formula & space group & theory & result \\
\hline
LaCu2Sn2 & P4/nmm & r2SCAN & elongation of the equilibrium shape 1.02; flatness of the equilibrium shape 1; share of the equilibrium shape on its main form of face 28 %; mean surface energy of the equilibrium shape 1.00 J/m²; formation energy of a 5 nm particle -0.335 eV per atom; sphericity of the equilibrium shape 0.97 \\
CoEr2Ge6 & Amm2 & r²SCAN+rVV10 & elongation of the equilibrium shape 1.05; flatness of the equilibrium shape 1.03; share of the equilibrium shape on its main form of face 26 %; mean surface energy of the equilibrium shape 1.36 J/m²; formation energy of a 5 nm particle -0.296 eV per atom; sphericity of the equilibrium shape 0.96 \\
Sc20O19 & I4/m & r2SCAN & elongation of the equilibrium shape 1.04; flatness of the equilibrium shape 1; share of the equilibrium shape on its main form of face 29 %; mean surface energy of the equilibrium shape 1.187 J/m²; formation energy of a 5 nm particle -2.940 eV per atom; sphericity of the equilibrium shape 0.94 \\
Tl3Mg3Sc2 & Pmmm & r2SCAN & elongation of the equilibrium shape 1.04; flatness of the equilibrium shape 1.056; mean surface energy of the equilibrium shape 0.90 J/m²; formation energy of a 5 nm particle -0.060 eV per atom; sphericity of the equilibrium shape 0.93 \\